Calculated properties

Compound & Space group & Functional & Result \\
\hline
ordered NiGe$_{0.5}$Si$_{1.5}$ & P-4m2 & r²SCAN & density 5.59 g/cm3; energy relative to the most stable decomposition products 70 meV atom⁻¹; cohesive energy E$_{c}$ 4.80 eV atom⁻¹; density of states at the Fermi level 0.29 per eV per atom \\
ordered Sn$_{0.75}$Ge$_{1.25}$S$_{3}$ & P2$_{1}$ & r²SCAN & shear modulus G 9 GPa; Young's modulus E 23 GPa \\
BaSrCaTeO$_{6}$ & R3 & HSE & volume 14.4 A^3/atom \\
InNb$_{2}$S$_{4}$ & R-3m & r²SCAN+rVV10 & net magnetization 0.00 μ_B/atom \\